Q: What does G0W0 from r²SCAN give for witherite (BaCO₃) (start: r²SCAN)?
A: The difference between the direct and fundamental band gaps (G0W0 from r2SCAN) is 0.00 eV.